Formula & Space group & System & Theory & Remark & Result \\
\hline
Pt in place of one Co atom 0.2 Å below the Al/Co-terminated CoAl(110) surface & - & - & RPBE on rescaled rev-vdW-DF2 geometries & the same calculation in rev-vdW-DF2 missed its lab check on pure metals & substitution energy (Pt taken from solid Pt, Co returned to ferromagnetic solid Co) -1.64 eV; segregation energy (from the like site 4.1 Å deep, negative if this site is favored) -1.02 eV \\
gaseous RuI2 & - & name: ruthenium diiodide & binary-encounter-Bethe (BEB) theory on Hartree-Fock orbitals with an ωB97M-V threshold & not checked against measurements; its ionization threshold is unsure; Hartree-Fock's electronic state may differ from DFT's & total electron-impact ionization cross section at 10 eV 0.154 Å²; total electron-impact ionization cross section at 12 eV 1.67 Å²; total electron-impact ionization cross section at 15 eV 4.56 Å²; total electron-impact ionization cross section at 20 eV 8.29 Å²; total electron-impact ionization cross section at 30 eV 12.4 Å²; total electron-impact ionization cross section at 50 eV 14.8 Å² \\
c-elemental silicon & - & H interstitial neighboring a single vacancy, total magnetization (μB): 1 for q = 0, 2 for q = -1 & r2SCAN & the spin is unsure; this method missed its lab check & transition level above valence band (0/-1) 0.55 eV; transition level below conduction band (0/-1) 0.23 eV \\
am-InGaZnO$_{4}$ & - & Zn atom (with a share of the trapped electrons; neighbours O at 2.03, 2.04, 2.09 and 2.26 Å; nearest metal In at 2.64 Å; 1.91 Å from the defect) at an O vacancy (charge 0; the missing O was bonded to 1 In, 1 Ga and 2 Zn; nearest metals In at 1.7 Å, Zn at 1.9 Å, Zn at 2.1 Å, Ga at 2.6 Å and In at 3.3 Å) & r2SCAN & a learned potential made the glass & gain of s electrons in the atom's sphere (relative to the same atom without the defect) 0.05 \\
isolated neutral Sc–I atom pair & - & energies in the center-of-mass system, collision at zero impact parameter, lowest state found & scalar-relativistic CCSD(T) & not checked against measurements & distance of closest approach (at 1 eV) 1.999 Å; distance of closest approach (at 3 eV) 1.913 Å; distance of closest approach (at 10 eV) 1.730 Å; distance of closest approach (at 30 eV) 1.484 Å; distance of closest approach (at 100 eV) 1.162 Å; distance of closest approach (at 300 eV) 0.873 Å \\
amorphous indium zinc oxide (5:1 In:Zn) with one O replaced by N & - & O site originally coordinated by four In atoms at 2.08, 2.13, 2.17 and 2.27 Å & r2SCAN & a learned potential made the glass; not checked against measurements, and a related check on crystals missed; one site in one model & reaction energy of filling the O vacancy (negative if favourable) (from ½N2, charge 0 when empty and -1 when filled, Fermi level at the conduction band minimum) 1.08 eV; reaction energy of filling the O vacancy (negative if favourable) (from ½N2, charge +2 when empty and -1 when filled, Fermi level at the conduction band minimum) 2.16 eV \\
La-for-Zr substitution at the (010)-plane 180° ferroelectric domain wall in o-phase (Pca2_1) ZrO$_{2}$ & - & tetragonal order parameter of equal sign on both sides, polar layers in registry, charge q = -1, defect at (0, 0, 0) referred to the nonpolar parent cell, 54 Å² of wall per defect, wall moves by O shifting within its tetrahedral cation cage & PBEsol on r2SCAN+rVV10 geometries & not checked against measurements; the wall slides freely from some places; uncorrected for its images' field, which can attract the wall & barrier for the wall to step through the defect (easier direction) 0.158 eV; barrier for the wall to step through the defect (harder direction) 0.193 eV; highest overall climb for the wall to pass the defect (easier direction) 0.341 eV; highest overall climb for the wall to pass the defect (harder direction) 0.402 eV \\
gas-phase dissociation GeMe3(vinyl) → GeMe2(vinyl) + CH3 & - & - & ωB97M-V//ωB97X-D3(BJ) & not checked against measurements & bond dissociation energy at 0 K 3.39 eV \\
Co (cobalt metal) & Fm$\bar{3}$m, no. 225 & free-standing (111) nanofilm (thickness 1.8 nm), 9-atomic-layer-thick film & PBEsol & this method missed its lab check on elements' work functions & work function 5.17 eV \\
aqueous conversion of [Fe(NH2OH)2(H2O)4]²⁺ (octahedral, quintet, ligand bound by 2 O on N, protonated at amine N ×2) to [Fe(NH2OH)2(H2O)3]²⁺ (trigonal bipyramidal, quintet, ligand bound by 2 O on N, protonated at amine N ×2) & - & balanced by liquid water; ligand, in any protonation state: hydroxylamine & LC-ωPBE-D3(BJ)/SMD//B3LYP-D4 with no outer waters & not checked against measurements & standard Gibbs energy change at 25 °C 2.1 kJ/mol \\
rhombohedral LaAlO3 & R-3c & Si on Al's site next to Sr on La's site, charge 0, C1 symmetry, atom: the defect's Si, with 6 O as neighbours & RPBE at r2SCAN's lattice & - & single-atom (Einstein) wavenumber (stiffest axis, with all other atoms held) 481 cm-1 \\
rutile (100) TiO$_{2}$/GeO$_{2}$ SL & - & repeated bilayer of 3 and 1 cation planes, free of stress, P2/m structure, ideal rutile basis, constant-strain monodomain values at 0 K & r2SCAN+rVV10 with PBEsol's Born charges and ε∞ & this method missed its lab check; undoped rutile TiO2 comes out much too soft & mean static permittivity 105; static permittivity normal to the layers 50.4; static permittivity along a 50.4; static permittivity along b 62.3; static permittivity along c 202 \\
am-In$_{2}$O$_{3}$ & - & O atom (bonded to 4 In; 3.20 Å from the defect) at an O vacancy holding one H (charge +1; as H on metal; the missing O was bonded to 4 In; nearest metals In at 1.8 Å, In at 2.6 Å, In at 2.6 Å, In at 3.6 Å and In at 3.6 Å) & HSE06 on r2SCAN geometries & such values missed their lab check; a learned potential made the glass; includes a lasting rearrangement of the glass & quadrupole coupling C_Q of ¹⁷O 2.06 MHz \\
H-for-O substitution at the (010)-plane 180° ferroelectric domain wall in o-phase (Pca2_1) Hf$_{0.5}$Zr$_{0.5}$O$_{2}$ & - & charge state +1, 3-fold O site, defect position (0.25, 0.75, 0.25) in the cell of the nonpolar parent phase, alternating cation layers along c, tetragonal pattern and polar-layer registry preserved, 1 defect/53 Å² of wall & HSE06 on r2SCAN+rVV10 geometries & not checked against measurements; uncorrected for its images' field, which can attract the wall & binding energy to the wall (positive if they attract) 0.045 eV; size of its energy difference between the two domains 0.013 eV \\
gaseous GeMe(OMe)3 & - & name: trimethoxy(methyl)germane & ωB97X-D3(BJ) & - & largest O-Ge-O angle 112 degrees \\
layered hexagonal phase of Al$_{0.75}$Sc$_{0.25}$N with germanium on 18.8% of the cation sites and a compensating cation-vacancy concentration of 6.25% of those sites, constrained to stay flat & - & fully relaxed Al$_{24}$Sc$_{12}$Ge$_{9}$N$_{48}$ supercell, one special quasi-random structure & LDA & the same calculation in HSE06 missed its lab check & computed band gap (counting any defect levels) 2.03 eV \\